DFT results

a-GaZnO (Ga:Zn = 1:2), Zn atom (bonded to 4 O at 1.93 to 2.14 Å), defect-free quenched configuration #3 | HSE06 on r2SCAN geometries (remark: such values missed their lab check; a learned potential made the glass) | ⁶⁷Zn quadrupole coupling constant (C_Q): 18.9 MHz
a-InZnO (In:Zn = 1:5), Zn atom (bonded to 4 O; to 3 O without the defect; 3.12 Å from the defect) at an O vacancy (charge +2; the missing O was bonded to 1 In and 2 Zn; nearest metals In at 2.1 Å, Zn at 2.3 Å, Zn at 2.4 Å, Zn at 3.1 Å and Zn at 3.1 Å) | LAK on r2SCAN geometries (remark: such values missed their lab check; a learned potential made the glass) | ⁶⁷Zn quadrupole coupling constant (C_Q): 38.3 MHz
a-GaZnO (Ga:Zn = 1:5), Zn atom (bonded to 4 O at 1.93 to 2.26 Å), defect-free quenched configuration #7 | r2SCAN meta-GGA (remark: such values missed their lab check; a learned potential made the glass) | ⁶⁷Zn quadrupole coupling constant (C_Q): 33.9 MHz | asymmetry ηQ of the quadrupole coupling tensor: 0.56
amorphous InGaZnO_x (In/Ga/Zn molar ratio 1/1/2), Zn atom (neighbours O at 1.94, 1.98 and 2.08 Å; H at 1.66 Å; nearest metal Zn at 2.68 Å; 1.66 Å from the defect) at an O vacancy holding one H (charge +1; as H on metal; the missing O was bonded to 1 In and 2 Zn; nearest metals Zn at 1.9 Å, Zn at 1.9 Å, In at 2.8 Å, Ga at 3.2 Å and Ga at 3.4 Å) | HSE06 on r2SCAN geometries (remark: such values missed their lab check; a learned potential made the glass) | ⁶⁷Zn quadrupole coupling constant (C_Q): 19.7 MHz | asymmetry ηQ of the quadrupole coupling tensor: 0.60
a-InZnO (In:Zn = 1:3), Zn atom (bonded to 4 O; 2.75 Å from the defect) (the higher in coupling of 2 such) at interstitial H (charge -1; as a hydroxyl; nearest metals Zn at 2.4 Å, Zn at 2.4 Å, Zn at 2.7 Å, Zn at 2.8 Å and Zn at 2.9 Å) | HSE06 on r2SCAN geometries (remark: such values missed their lab check; a learned potential made the glass; it may ionize in a larger cell; metals trap two of the electrons, and in HSE06 such forms are almost never as stable as charge +1; includes a lasting rearrangement of the glass) | ⁶⁷Zn quadrupole coupling constant (C_Q): 30.5 MHz
amorphous In-Ga-Zn oxide (In:Ga:Zn = 3:1:2), Zn atom (bonded to 4 O; 1.83 Å from the defect) at an O vacancy (charge +2; the missing O was bonded to 1 In, 1 Ga and 1 Zn; nearest metals Zn at 1.8 Å, Ga at 2.0 Å, In at 2.6 Å, In at 3.3 Å and In at 3.4 Å) | r2SCAN meta-GGA (remark: such values missed their lab check; a learned potential made the glass; the structure isn't a minimum in HSE06) | ⁶⁷Zn quadrupole coupling constant (C_Q): 13.9 MHz | asymmetry ηQ of the quadrupole coupling tensor: 0.35
amorphous InGaZnO_x (In/Ga/Zn molar ratio 1/3/6), Zn atom (bonded to 4 O; 2.62 Å from the defect) at interstitial H (charge -1; as a hydroxyl; nearest metals Zn at 2.5 Å, Zn at 2.6 Å, In at 2.7 Å, In at 2.8 Å and In at 3.1 Å) | r2SCAN meta-GGA (remark: such values missed their lab check; a learned potential made the glass; metals trap two of the electrons, and in HSE06 such forms are almost never as stable as charge +1) | ⁶⁷Zn quadrupole coupling constant (C_Q): -13.5 MHz | asymmetry ηQ of the quadrupole coupling tensor: 0.69
amorphous InGaZnO_x (In/Ga/Zn molar ratio 5/1/3), Zn atom (bonded to 4 O at 1.92 to 2.04 Å) (the 2nd highest in coupling of 3 such), defect-free quenched configuration #5 | r2SCAN meta-GGA (remark: such values missed their lab check; a learned potential made the glass) | ⁶⁷Zn quadrupole coupling constant (C_Q): 18.6 MHz | asymmetry ηQ of the quadrupole coupling tensor: 0.22
amorphous InGaZnO_x (In/Ga/Zn molar ratio 1/4/1), Zn atom (bonded to 4 O; 2.94 Å from the defect) at an O vacancy holding two H (charge 0; as two H on metals; the missing O was bonded to 1 In, 1 Ga and 1 Zn; nearest metals Zn at 2.1 Å, Ga at 2.2 Å, In at 2.6 Å, Ga at 2.8 Å and Zn at 3.1 Å) | LAK on r2SCAN geometries (remark: such values missed their lab check; a learned potential made the glass) | ⁶⁷Zn quadrupole coupling constant (C_Q): 9.8 MHz
a-GaZnO (Ga:Zn = 1:1), Zn atom (bonded to 3 O and 1 H; to 4 O without the defect; 1.72 Å from the defect) at an O vacancy holding one H (charge -1; as H on metal; the missing O was bonded to 2 Ga and 1 Zn; nearest metals Ga at 1.2 Å, Ga at 1.8 Å, Zn at 2.1 Å, Ga at 3.4 Å and Ga at 3.7 Å) | r2SCAN meta-GGA (remark: such values missed their lab check; a learned potential made the glass; metals trap two of the electrons) | ⁶⁷Zn quadrupole coupling constant (C_Q): 15.8 MHz | asymmetry ηQ of the quadrupole coupling tensor: 0.16
a-GaZnO (Ga:Zn = 5:1), Zn atom (bonded to 4 O; 3.96 Å from the defect) at an O vacancy holding two H (charge +2; as one H on metal and a hydroxyl; the missing O was bonded to 3 Ga; nearest metals Ga at 1.6 Å, Ga at 2.6 Å, Ga at 3.0 Å, Ga at 3.3 Å and Ga at 3.3 Å) | LAK on r2SCAN geometries (remark: such values missed their lab check; a learned potential made the glass) | ⁶⁷Zn quadrupole coupling constant (C_Q): 37.9 MHz
amorphous In-Zn oxide (In:Zn = 1:1), Zn atom (bonded to 4 O; 3.69 Å from the defect) at an O vacancy (charge 0; the missing O was bonded to 1 In and 2 Zn; nearest metals In at 1.2 Å, Zn at 1.8 Å, Zn at 1.8 Å, In at 3.4 Å and Zn at 3.5 Å) | r2SCAN meta-GGA (remark: such values missed their lab check; a learned potential made the glass) | ⁶⁷Zn quadrupole coupling constant (C_Q): 17.2 MHz | asymmetry ηQ of the quadrupole coupling tensor: 0.81
amorphous InGaZnO_x (In/Ga/Zn molar ratio 2/1/2), Zn atom (bonded to 4 O and 1 H; to 5 O without the defect; 1.86 Å from the defect) at an O vacancy holding one H (charge +1; as H on metal; the missing O was bonded to 2 Ga and 1 Zn; nearest metals Ga at 1.7 Å, Zn at 2.1 Å, Ga at 2.8 Å, Zn at 2.9 Å and In at 3.4 Å) | r2SCAN meta-GGA (remark: such values missed their lab check; a learned potential made the glass; includes a lasting rearrangement of the glass) | ⁶⁷Zn quadrupole coupling constant (C_Q): 12.3 MHz | asymmetry ηQ of the quadrupole coupling tensor: 0.64
a-InZnO (In:Zn = 2:1), Zn atom (bonded to 5 O at 1.97 to 2.19 Å), defect-free quenched configuration #5 | HSE06 on r2SCAN geometries (remark: such values missed their lab check; a learned potential made the glass; the sign means little, as η is near 1) | ⁶⁷Zn quadrupole coupling constant (C_Q): -14.9 MHz
amorphous In-Ga-Zn oxide (In:Ga:Zn = 2:1:3), Zn atom (bonded to 4 O; 3.33 Å from the defect) at an O vacancy holding two H (charge 0; as two H on metals; the missing O was bonded to 4 In; nearest metals In at 2.2 Å, In at 2.3 Å, In at 2.4 Å, In at 2.8 Å and Zn at 3.0 Å) | LAK on r2SCAN geometries (remark: such values missed their lab check; a learned potential made the glass) | ⁶⁷Zn quadrupole coupling constant (C_Q): 19.5 MHz
a-InZnO (In:Zn = 1:2), Zn atom (bonded to 5 O; 3.66 Å from the defect) at an O vacancy holding two H (charge 0; as two H on metals; the missing O was bonded to 2 In and 1 Zn; nearest metals Zn at 1.8 Å, In at 1.9 Å, In at 2.4 Å, In at 3.1 Å and Zn at 3.6 Å) | LAK on r2SCAN geometries (remark: such values missed their lab check; a learned potential made the glass) | ⁶⁷Zn quadrupole coupling constant (C_Q): -29.1 MHz
low-density a-InGaZnO4 (ρ = 5.53 g/cm³), Zn atom (neighbours O at 1.90 and 1.96 Å; H at 1.55 Å; nearest metal Zn at 2.98 Å; 1.55 Å from the defect) at an O vacancy holding two H (charge 0; as two H on metals; the missing O was bonded to 3 In and 1 Ga; nearest metals Ga at 1.9 Å, In at 2.3 Å, In at 2.4 Å, In at 2.8 Å and Zn at 3.3 Å) | LAK on r2SCAN geometries (remark: such values missed their lab check; a learned potential made the glass; includes a lasting rearrangement of the glass) | ⁶⁷Zn quadrupole coupling constant (C_Q): 47.2 MHz | asymmetry ηQ of the quadrupole coupling tensor: 0.74
a-InZnO (In:Zn = 5:1), Zn atom (bonded to 4 O; 3.92 Å from the defect) at an O vacancy holding one H (charge -1; as H on metal; the missing O was bonded to 4 In; nearest metals In at 1.7 Å, In at 2.4 Å, In at 2.4 Å, In at 2.8 Å and Zn at 3.4 Å) | r2SCAN meta-GGA (remark: such values missed their lab check; a learned potential made the glass; metals trap two of the electrons, and in HSE06 such forms are almost never as stable as charge +1) | ⁶⁷Zn quadrupole coupling constant (C_Q): -21.4 MHz | asymmetry ηQ of the quadrupole coupling tensor: 0.64
a-GaZnO (Ga:Zn = 2:1), Zn atom (bonded to 4 O; 3.43 Å from the defect) at an O vacancy holding two H (charge 0; as two H on metals; the missing O was bonded to 2 Ga and 2 Zn; nearest metals Zn at 1.7 Å, Ga at 2.0 Å, Ga at 2.2 Å, Zn at 2.4 Å and Zn at 3.5 Å) | LAK on r2SCAN geometries (remark: such values missed their lab check; a learned potential made the glass) | ⁶⁷Zn quadrupole coupling constant (C_Q): 16.7 MHz
amorphous InGaZnO_x (In/Ga/Zn molar ratio 5/1/6), Zn atom (bonded to 4 O; 3.13 Å from the defect) at interstitial H (charge +1; as a hydroxyl; nearest metals Zn at 2.4 Å, In at 2.5 Å, In at 2.6 Å, In at 2.7 Å and In at 3.0 Å) | LAK on r2SCAN geometries (remark: such values missed their lab check; a learned potential made the glass; the structure isn't a minimum in HSE06) | ⁶⁷Zn quadrupole coupling constant (C_Q): 14.1 MHz